With PBEsol, we obtain for orthorhombic Zn$_{6}$SeTe$_{5}$ (space group Pmm2) a transverse elastic wave velocity in the polycrystal of 2.085 km s⁻¹ and a Θ$_{D}$ (elastic) of 231.2 K.
Calculations on hexagonal Ta$_{2}$Ti$_{3}$C$_{2}$N$_{3}$ (space group P-6m2) with PBEsol yield a transverse elastic wave velocity in the polycrystal of 3.754 km s⁻¹ and a Θ$_{D}$ (elastic) of 573.2 K.
Calculations on orthorhombic Rh$_{2}$CdIn$_{3}$ (space group Fmmm) with MACE-MPA-0 (machine-learned potential) yield a transverse elastic wave velocity in the polycrystal of 2.248 km s⁻¹ and a Θ$_{D}$ (elastic) of 267.3 K.
With PBEsol, we obtain for trigonal InAl$_{2}$AsP$_{2}$ (space group P3m1) a transverse elastic wave velocity in the polycrystal of 3.206 km s⁻¹ and a Θ$_{D}$ (elastic) of 375.1 K.